Compound	Symmetry	System	Theory	E_f [eV per atom]
BaTiSi₃O₉	P-6c2	treated as non-magnetic	r²SCAN+U	-3.27
Ba₆SnO₂	C2/m	-	r²SCAN+rVV10	-1.45